{"compound": "bare m-HfO2(-111) surface", "system": "surface Hf atom (bonded to 6 O, and to N of the adsorbate; 0.8 Å below the adsorbate-free surface's top heavy atom; one of 2 alike) beside intact adsorbed Hf(NEtMe)4, surface concentration Γ = 0.76 nm⁻²", "method": "HSE06 ΔSCF on r²SCAN+rVV10 geometries", "remark": "its lab check passed, but had no case like this; its calibration, in a metal, may not carry over; less sure for a transition metal in a compound", "Hf 4f7/2 core ionization energy (relative to the vacuum level of the surface with no adsorbate, calibrated using one experimental peak) [eV]": 21.30}